Sc₈AsSe₃S₄ (space group R3̄m) by r²SCAN => nearest-neighbour bond length d(Sc–S) 2.57 angstrom, nearest-neighbour bond length d(Sc–As) 2.69 angstrom, nearest-neighbour bond length d(Sc–Se) 2.77 angstrom
SrCa2Ni (space group C2/m) by r²SCAN => nearest-neighbour Ni–Ni distance 2.34 angstrom, nearest-neighbour bond length d(Ca–Ni) 2.93 angstrom, nearest-neighbour bond length d(Sr–Ni) 3.76 angstrom
NpIn₂Cl₆ (space group P4₂/mnm) by r²SCAN+rVV10 => nearest-neighbour bond length d(Np–Cl) 2.61 angstrom, nearest-neighbour bond length d(In–Cl) 3.07 angstrom
Cu₂MgLaGe₂ (space group P3̄m1) by r²SCAN => nearest-neighbour bond length d(Cu–Ge) 2.47 angstrom, nearest-neighbour bond length d(Mg–Cu) 2.72 angstrom, nearest-neighbour bond length d(La–Ge) 3.14 angstrom